| crystal | symmetry | method | calculated energy gap, corrected for any spin-orbit coupling, minus the depth of the self-trapped hole (STH) state measured from the VBM [eV] |
|---|---|---|---|
| BaAl₂Sb₂O₇ | R32 | derived from HSE06, and from the study of self-trapping (r2SCAN+rVV10, with the carrier's self-interaction removed), with any spin-orbit correction | 2.32 |
| SrZrO₃ | Pnma | derived from HSE06, and from the study of self-trapping (r2SCAN, with the carrier's self-interaction removed), with any spin-orbit correction | 3.69 |
| K2Mg2O3 | P21/c | derived from HSE06, and from the study of self-trapping (r2SCAN, with the carrier's self-interaction removed), with any spin-orbit correction | 2.96 |
| zircon-type ScPO₄ | - | derived from HSE06, and from the study of self-trapping (r2SCAN, with the carrier's self-interaction removed), with any spin-orbit correction | 5.33 |
| BaGa₂GeS₆ | P1 | derived from HSE06, and from the study of self-trapping (r2SCAN, with the carrier's self-interaction removed), with any spin-orbit correction | 2.69 |
| MgS | F4̄3m | derived from HSE06, and from the study of self-trapping (r2SCAN, with the carrier's self-interaction removed), with any spin-orbit correction | 3.58 |
| SrCa₃Ti₄O₁₂ | Pm | derived from HSE06, and from the study of self-trapping (r2SCAN, with the carrier's self-interaction removed), with any spin-orbit correction | 2.45 |
| Ca₃Bi₂Ge₃O₁₂ | P2₁/m | derived from HSE06, and from the study of self-trapping (r2SCAN, with the carrier's self-interaction removed), with any spin-orbit correction | 2.00 |